[DFT (PBEsol)] Cs2I3BrF2 (I4mm, tetragonal): conduction-band effective mass = 0.36 m₀
[r2SCAN meta-GGA] La4Al3GaO12 (P-1, triclinic): conduction-band effective mass = 0.80 m₀
[DFT-LDA] Cd4SeSTe2 (I-4, tetragonal): conduction-band effective mass = 0.04 m₀
[r2SCAN meta-GGA] SrBi2ZrO6 (R3, rhombohedral): conduction-band effective mass = 1.12 m₀